| Compound | Symmetry | Case | Theory | Remark | γ_surf [J m⁻²] |
|---|---|---|---|---|---|
| ordered Ga0.5Al0.5N(11-20) surface | R3m | 9.4 Å film | PBEsol | - | 2.2 |
| Sc5InN6(010) surface | C2/m | 14.5 Å film | optB88-vdW | doubtful: it includes the strain energy of another functional's geometry | 3.0 |
| GeZrO4 | Cmmm | (010) surface, 13.4 Å film | r2SCAN+rVV10 | doubtful: it includes the strain energy of another functional's geometry | 1.4 |
| Cr3Te2Se(11-20) surface | P-6m2 | 3.8 Å film | SevenNet-l3i5 (machine-learned potential) | - | 0.3 |
| InCl | Cmcm | (001) surface, 11.2 Å film | r2SCAN | - | 0.1 |
| LaRhSi3(100) surface | I4mm | 8.5 Å film | optB88-vdW | doubtful: it includes the strain energy of another functional's geometry | 1.3 |
| molybdenum tetraboride(110) surface | Immm | 12.6 Å film | r2SCAN | - | 2.1 |
| indium(II) telluride(10-10) surface | P63/mmc | 3.7 Å film | MACE-MPA-0 (machine-learned potential) | - | 0.2 |
| Li2CoTiO4(010) surface | C2/m | 7.4 Å film | r2SCAN | doubtful: it includes the strain energy of another functional's geometry | 1.7 |
| rock-salt zinc monoxide(110) surface | - | 9.2 Å film | PW91 | doubtful: it includes the strain energy of another functional's geometry | 1.4 |
| delafossite copper indium oxide(10-10) surface | R-3m | 5.8 Å film | PET-OMAD-S (machine-learned potential) | - | 1.3 |
| CoFe | Cmmm | (010) surface, 4.0 Å film | EAM (force field) | - | 1.8 |
| ScVSi4(110) surface | F222 | 8.4 Å film | PBE | - | 1.8 |
| TiAl2(100) surface | Cmmm | 11.8 Å film | r2SCAN | doubtful: it includes the strain energy of another functional's geometry | 1.9 |
| SrCaOsH6(110) surface | F-43m | 10.4 Å film | r2SCAN | - | 0.8 |
| AlBN2(11-20) surface | R3m | 5.7 Å film | MACE-MPA-0 (machine-learned potential) | - | 0.5 |